DFT results

r²SCAN predicts that cubic Sr2ScAsO6 (space group Fm-3m, #225) has a nearest neighbours (As–O) of 1.84 Å, a nearest neighbours (Sc–O) of 2.07 Å and a nearest neighbours (Sr–O) of 2.76 Å.
r²SCAN gives hexagonal Mg3Rh2Ag3 (space group P-62m, #189) a nearest neighbours (Mg–Rh) of 2.64 Å and a nearest neighbours (Rh–Ag) of 2.79 Å.
r²SCAN+U predicts that weberite-type Na2NiAlF7 has a nearest neighbours (Al–F) of 1.80 Å, a nearest neighbours (Ni–F) of 1.98 Å and a nearest neighbours (Na–F) of 2.20 Å.
r²SCAN+rVV10 predicts that monoclinic CsPdPaTe3 (space group P21/m, #11) has a nearest neighbours (Pd–Te) of 2.71 Å, a nearest neighbours (Pa–Te) of 2.92 Å and a nearest neighbours (Cs–Te) of 3.76 Å.
r²SCAN+rVV10 gives monoclinic C6H6LiNO4 (space group P21/c, #14) a nearest neighbours (O–H) of 0.98 Å, a nearest neighbours (C–H) of 1.08 Å, a nearest neighbours (C–O) of 1.25 Å, a nearest neighbours (O–N) of 1.31 Å, a nearest neighbours (C–C) of 1.37 Å and a nearest neighbours (Li–O) of 1.88 Å.
r²SCAN gives tetragonal Ti2MnIr (space group P4/mmm, #123) a nearest neighbours (Ti–Ir) of 2.63 Å and a nearest neighbours (Ti–Mn) of 2.63 Å.
r²SCAN gives Hf5Fe4Ag (space group P4/mmm) a nearest neighbours (Hf–Fe) of 2.68 Å and a nearest neighbours (Hf–Ag) of 3.01 Å.
r²SCAN gives rhombohedral MgZr2Al3 (space group R-3m, #166) a nearest neighbours (Al–Al) of 2.70 Å, a nearest neighbours (Mg–Al) of 2.70 Å and a nearest neighbours (Zr–Al) of 3.16 Å.